Computed values

At the DFT-PBEsol level, ordered Mg0.5Zn0.5O (space group P-3m1) (+1% strain along [0001], no Poisson relaxation) shows a strain energy per atom of 0.827 meV/atom and a σ_uniaxial (tensile > 0) of 3.196 GPa. According to PBE0, ordered In0.75Al0.25N (space group P-43m) (+2% (001) biaxial strain) has a computed energy gap of 2.06 eV. According to DFT-r2SCAN, Cu3Ag2 (space group C2/m) has a total EPC strength λ of 0.163 and a mean free path l_e of conduction electrons at 300 K of 34.84 nm. According to MACE-MPA-0+D3(BJ) (machine-learned potential), Ca3Sb2S4Te2 (space group R-3m) has a lowest zone-center optical phonon frequency (negative if imaginary) of 30.74 cm-1. According to DFT-r2SCAN, Zn2HgMg2Se5 (space group R3m) (remark: doubtful) has a c-axis lattice thermal conductivity at 300 K of 0.646 W m-1 K-1. According to DFT-HSE06, Y2SiTe (space group P4/mmm) has a N(E) within ~0.2 eV of E_F of 0.192 states/eV per atom, a mean Fermi velocity ⟨v_F⟩ of 5.921 10⁵ m/s, a Hill-averaged shear modulus G_H of 38.26 GPa, a Young's modulus (Voigt–Reuss–Hill average) of 96.83 GPa, a C11 of 108.6 GPa and a C12 of 73.74 GPa. According to MACE-MPA-0 (machine-learned potential), SnTiZnMgO6 (space group R3) has a Hill-averaged shear modulus G_H of 53.71 GPa, a Young's modulus (Voigt–Reuss–Hill average) of 140.3 GPa, a C11 of 246.1 GPa, a C12 of 103.2 GPa, a C13 of 51.80 GPa and a C33 of 198.6 GPa. According to DFT-HSE06, AgKRbAs (space group P2_1/m) has a volume per atom of 32.1 Å³/atom. According to DFT-PBEsol, InNiRuZr (space group F-43m) has a formation energy from the elements of -0.36 eV per atom. At the DFT-PBEsol level, LiGeN (space group P63mc) shows a volume per atom of 11.9 Å³/atom. At the DFT (LDA) level, FeSeS (space group Pmn2_1) (sheared by +1.5% between the [010] and [001] axes) shows a computed energy gap of 0.42 eV. According to DFT-PBEsol, ZnMnF6 (space group R-3) (on the lattice of ZnIrF6) has a net magnetization of 0.38 μB/atom. When unstrained ZnMnF6 (LiSbF6 type, R-3) is measured, the saturation moment per atom is 0.359 μB (4.2 K, magnetization vs 1/H).